We ran revPBE on rock-salt AgBr (Fm-3m) and found that its calculated Eg (direct) is 2.823 eV. Measurements on AgBr (phase not stated) find a smallest direct gap of 4.44 eV (4.2 K, exciton peak plus binding energy, optical absorption).